Computed values

Crystal  System  Method  Result
α-cristobalite SiO₂(101) with single silanols (one OH per surface Si) at 4.9 per nm²  reaction O-Mn(iPr-amd)* + NH3 → O-Mn(NH2)* + HiPr-amd (co-reactant's ligand exchange; following O-H* + Mn(iPr-amd)2 → O-Mn(iPr-amd)* + HiPr-amd; the grafted Mn is bonded to one O and one OH of the surface; iPr-amd = N,N'-diisopropylacetamidinato), A = 1.63 nm² per surface cell  r2SCAN+rVV10  transition-state interatomic distance of the H–N bond made in the reaction 1.19 angstrom; transition-state interatomic distance of the Mn–N bond made in the reaction 2.05 angstrom; TS bond length of the N–H bond that is cleaved 1.44 angstrom; R(Mn-N) in the transition-state geometry, shorter of the two bonds broken 2.13 angstrom; TS bond length of the longer of the two Mn–N bonds that are cleaved 2.86 angstrom; lower bound on the imaginary mode frequency at the first-order saddle point 604 cm^-1
β-phase Si₃N₄(0001) at coverages of 6.0 NH₂ nm⁻² and 6.0 NH nm⁻²  reaction N-H* + TiCp(NMe2)3 → N-Ti(C5H5)(NMe2)2* + HNMe2 (first ligand exchange), in-plane supercell area of 1.50 nm²  r2SCAN+rVV10  TS bond length of the new H-N bond 1.15 angstrom; TS bond length of the new Ti-N bond 2.86 angstrom; TS bond length of the scissile N-H bond 1.55 angstrom; TS bond length of the scissile Ti-N bond 2.19 angstrom